DFT results

At the transition-state theory on optB88-vdW//r²SCAN+rVV10 level, the reaction [C2H3O2]* + HfCpCl3 → Cl* + [C2H3O2]Hf(C5H5)Cl2* (HfCpCl3 = trichloro(cyclopentadienyl)hafnium) at a full inhibitor layer of acetic acid (bound by AcOH + OH* → C2H3O2* + H2O; 6.7 per nm²), less one molecule per cell, on amorphous HfO$_{2}$ with 6.7×10¹⁴ OH/cm² (1.19 nm² cell, gas at 10 Pa) (remark: not checked against measurements; an unconfirmed saddle; one patch of a glass that a learned potential made; other bonds change too; with estimated vibrations) shows a log10 of the rate constant of the reaction from the adsorbed state in s⁻¹ (250 °C) of 0.8.

At the optB88-vdW//r²SCAN+rVV10 level, Si2Cl6 adsorbed on a full inhibitor layer of aniline (bound by aniline → C6H6N* + ½ H2; 4.5 per nm²), less one molecule per cell, on pristine TiN(100) (1.78 nm² cell) (remark: not checked against measurements; it binds more strongly between the inhibitors) shows a molecular adsorption energy (negative if bound) of -0.73 eV.

At the rev-vdW-DF2//r²SCAN+rVV10 level, the reaction Ru(dmpd)2 → C14H21Ru* + H* (by C-H scission; Ru(dmpd)2 = bis(2,4-dimethylpentadienyl)ruthenium) at a full inhibitor layer of (dimethylamino)trimethylsilane (bound by SiMe3(NMe2) → SiC5H14N* + ½ H2; 1.9 per nm²) on bare Ru(0001) (1.57 nm² cell) (remark: not checked against measurements; an unconfirmed saddle; the inhibitors move aside, over an unknown barrier) shows an activation barrier (from the adsorbed state) of 1.64 eV.

At the transition-state theory on optB88-vdW//r²SCAN+rVV10 level, the reaction Hf(NMe2)4 → Hf(NMe2)3* + NMe2* (Hf(NMe2)4 = tetrakis(dimethylamido)hafnium) at a full inhibitor layer of octylphosphonic acid (bound by OctPO3H2 → PC8H18O3* + ½ H2; 5.4 per nm²), less one molecule per cell, on bare copper(111) (1.48 nm² cell, gas at 10 Pa) (remark: not checked against measurements; a surface atom is drawn up, over an unknown barrier; from a constrained structure, not a true saddle; its electronic state is in doubt; the final products' energy is unknown; the inhibitors move aside, over an unknown barrier; the reference layer relaxed to a lower form; with estimated vibrations) shows a log10 of the net rate per site in s⁻¹, ignoring competing reactions (150 °C) of -53.8, a log10 of the net rate per site in s⁻¹, ignoring competing reactions (250 °C) of -44.5 and a log10 of the net rate per site in s⁻¹, ignoring competing reactions (350 °C) of -38.2.

According to r²SCAN+rVV10, tris(cyclopentadienyl)lanthanum adsorbed on a full inhibitor layer of (dimethylamino)trimethylsilane (bound by SiMe3(NMe2) + H* → SiC3H9* + C2H7N; 2.8 per nm²), less one molecule per cell, on amorphous SiO$_{2}$ with 4.1×10¹⁴ OH/cm² (1.45 nm² cell) (remark: not checked against measurements; one patch of a glass that a learned potential made; the slab has a lower form) has a molecular adsorption energy (negative if bound) of -1.02 eV.

At the transition-state theory on r²SCAN+rVV10 level, the reaction HfCp(NMe2)3 → Hf(C5H5)(NMe2)2* + NMe2* (HfCp(NMe2)3 = (cyclopentadienyl)tris(dimethylamido)hafnium) on Mo(110), with half a layer of O in threefold hollows (2×1) (1.12 nm² cell, gas at 10 Pa) (remark: this method missed its lab check on sticking probabilities; a higher saddle may lie on the way; crowded by its periodic images) shows a log10 of the prefactor of the reaction from the adsorbed state in s⁻¹ (250 °C) of 14.7.

At the transition-state theory on optB88-vdW//r²SCAN+rVV10 level, the reaction [C4H9S]* + MoO2(acac)2 → acac* + [C4H9S]MoO2(acac) (MoO2(acac)2 = bis(acetylacetonato)dioxomolybdenum) at a full inhibitor layer of butanethiol (bound by BuSH → C4H9S* + ½ H2; 6.1 per nm²), less one molecule per cell, on bare tungsten(110) (1.48 nm² cell, gas at 10 Pa) (remark: not checked against measurements; from a constrained structure, not a true saddle; its electronic state is in doubt; the final products' energy is unknown; the reference layer relaxed to a lower form; with estimated vibrations) shows a log10 of the net rate per site in s⁻¹, ignoring competing reactions (150 °C) of -40.5, a log10 of the net rate per site in s⁻¹, ignoring competing reactions (250 °C) of -33.9 and a log10 of the net rate per site in s⁻¹, ignoring competing reactions (350 °C) of -29.4.